Computed values

Compound & System & Method & Remark & Potential energy over the perfect crystal's (at the trajectory's highest frame) [eV] \\
\hline
HfO₂ & Hf knock-on, m-phase baddeleyite, axes a < b < c, monoclinic angle 99°, bound to 7 O, 192-atom cell, 0 K, struck atom sent about 3° off [010], 38° away from pointing at a bonded neighbour, impact parameter 1.3 Å relative to the O atom 1.6 Å in front, one simulation at a recoil energy of 42.8 eV & r²SCAN & not checked against measurements & 29.35 \\